{"formula": "perovskite SrZrO3 with 2 Nd for Sr and 1 Sr vacancy in 8 formula units", "case": "lowest arrangement found, stress-free, space group Pm, pseudocubic axes a ≤ b ≤ c, single domain at 0 K and fixed strain", "xc": "DFT-PBEsol", "remark": "not checked against measurements; the cell is polar, so this may be a frozen ferroelectric's response", "large-signal permittivity along a over ±1 MV/cm": 33.6, "P(1 MV/cm) − P(0) along a in the stiffer sense [μC/cm²]": 2.86, "stored energy density ∫E dP from 0 to 1 MV/cm along a, in the stiffer sense [J/cm³]": 1.43, "induced polarization P_ind (1 MV/cm, E ∥ a, softer sense) [μC/cm²]": 2.91, "energy-storage density W at E = 1 MV/cm (E ∥ a, softer sense) [J/cm³]": 1.46}
{"formula": "α-cristobalite SiO₂(101) with a single-silanol density of 4.9 nm⁻²", "case": "reaction O-Ge(OEt)3* + H2O → O-Ge(OH)(OEt)2* + EtOH (co-reactant's ligand exchange; following O-H* + Ge(OEt)4 → O-Ge(OEt)3* + EtOH; the grafted Ge is bonded to one O of the surface), slab area 1.63 nm² per cell", "xc": "transition-state theory on RPBE//r²SCAN+rVV10", "remark": "r2SCAN+rVV10 missed its lab check on barriers; a higher saddle may lie on the way", "log10(k/s⁻¹) from the adsorbed state at 300 °C": 2.6, "log10(k/s⁻¹) from the adsorbed state at 400 °C": 3.9}